Computed values

An O atom (bonded to 2 In and 1 Ga at 1.81 to 2.23 Å) in a-InGaZnO₄ at a low density of 5.53 g/cm³ (defect-free quenched configuration #5) was studied in LAK on r2SCAN geometries (remark: such values missed their lab check; a learned potential made the glass), where its ¹⁷O C_Q equals 5.04 MHz.